{"compound": "Mn2FeNi9", "space_group": "P-3m1", "method": "PBEsol", "total magnetic moment per atom [Bohr magnetons per atom]": 1.2}
{"compound": "cubic HfMnRhNi", "space_group": "F-43m", "method": "OFR2", "total magnetic moment per atom [Bohr magnetons per atom]": 1.1}
{"compound": "tetragonal CoNi3Al4", "space_group": "P4/mmm", "method": "r2SCAN", "total magnetic moment per atom [Bohr magnetons per atom]": 0.2}
{"compound": "tetragonal Gd3HfO", "space_group": "P-4m2", "method": "HSE06", "total magnetic moment per atom [Bohr magnetons per atom]": 0.0}